- SiCl2SiCl3 adsorbed on Si-terminated ZrSi2(021) (axes c < a < b): r2SCAN+rVV10//rev-vdW-DF2 (remark: the same calculation in rev-vdW-DF2 missed its lab check) formation energy relative to HCl(g), SiH₄(g) and H₂(g) -5.42 eV
- GaCl₃/Ir(111), clean surface, undissociated, 0.98 molecules/nm²: rev-vdW-DF2 (remark: the same calculation in r2SCAN+rVV10 missed its lab check; counts from the monomer, though the vapour can be largely dimers; at best metastable, as a reacted form is lower in r2SCAN+rVV10) energy of adsorption, negative when adsorption is favorable -2.20 eV
- OH-terminated amorphous HfO₂ (6.7 OH nm⁻²), reaction O-H* + Ru(EtCp)2 → O-Ru(EtCp)* + EtCpH (Ru(EtCp)2 = bis(ethylcyclopentadienyl)ruthenium) at a full inhibitor layer of acetic acid (bound by AcOH + OH* → C2H3O2* + H2O; 6.7 per nm²), less one molecule per cell,, supercell area of 1.19 nm²: optB88-vdW//r2SCAN+rVV10 (remark: not checked against measurements; a surface atom is drawn up, over an unknown barrier; an unconfirmed saddle; one patch of a glass that a learned potential made) ETS − E(separated reactants) 1.49 eV, transition-state energy relative to the adsorbed state 2.35 eV, change in transition-state energy due to the inhibitor (inhibited − uninhibited, most favorable site on each) 1.08 eV
- bare CoSi2(111), ending in a Si-Co-Si trilayer, surface Si atom (bonded to 3 Co and 2 Si, and to Cl and Mo of the adsorbate; 0.1 Å above the adsorbate-free surface's top heavy atom) beside reacted MoCl5 (split into Cl3Mo (on Co and Si), Cl (on Co and Si) and Cl (on Si)), coverage 0.91 per nm²: r2SCAN+rVV10 (remark: other products may be lower) shortest Si–Co bond length 2.19 angstrom, largest bonded Si–Co distance 2.39 angstrom, minimum bond distance r_min(Si–Si) 2.57 angstrom, longest Si–Si bond length 2.58 angstrom, surface–adsorbate Si–Cl bond length 2.20 angstrom, surface–adsorbate Si–Mo bond length 2.41 angstrom
- OH-terminated amorphous Ta₂O₅ (4.7 OH nm⁻²), reaction O-H* + MoO2Cl2 → O-MoOCl2(OH)* at a full inhibitor layer of bis(dimethylamino)dimethylsilane (bound by SiMe2(NMe2)2 + H* → SiC4H12N* + C2H7N; 3.1 per nm²), less one molecule per cell,, lateral cell area 1.27 nm², under 10 Pa of gas: transition-state theory on r2SCAN+rVV10 (remark: not checked against measurements; one patch of a glass that a learned potential made; other bonds change too; the product can fall back, so it assumes a further step that takes 1 s; the slab has a lower form; with estimated vibrations) lg(r_net / s⁻¹) per site, competing pathways excluded, T = 250 °C -6.6, lg(r_net / s⁻¹) per site, competing pathways excluded, T = 400 °C -8.2, lg(r_net / s⁻¹) per site, competing pathways excluded, T = 550 °C -9.2
- cubic perovskite BaNbO3 (Pm-3m), r2SCAN structure: LAK areal ballistic conductance for transport normal to the (001) plane 0.437 ×10¹⁵ S/m², areal ballistic conductance for transport normal to the (110) plane 0.500 ×10¹⁵ S/m², areal ballistic conductance for transport normal to the (111) plane 0.513 ×10¹⁵ S/m²
- zinc-blende Si₀.₅Ge₀.₅, complex formed by a vacant silicon site and a hydrogen interstitial, an ordered alloy, charge -1, spin 1, about C3v symmetry, nucleus: Ge with 3 Si at 2.40 to 2.43 Å and 1 H at 2.74 Å, with the most spin, mean of 3 alike: DD-PBE0 on HSE06 geometries Voronoi atomic spin population ρ 0.263 electrons
- β-Si₃N₄(0001) terminated with 6.0 NH₂ and 6.0 NH groups per nm², reaction N-H* + Ti(NMe2)4 → N-Ti(NMe2)3* + HNMe2 (first ligand exchange), surface supercell of 1.50 nm²: r2SCAN+rVV10 transition-state Bader charge of the reacting H atom 0.49 e, transition-state Bader charge of the reacting Ti atom 2.08 e